Calculated properties

When BaAu in Pnma (+0.75% uniaxial strain along [010]) is calculated with PET-MAD-S 1.6 (machine-learned potential), the elastic strain energy is 0.160 meV atom⁻¹ and the uniaxial normal stress (compression negative) is 0.209 GPa.
When CsBrF2 in R-3m, rhombohedral (in the RbBrF2 lattice) is calculated with LDA (VWN), the theoretical bandgap energy is 2.89 eV.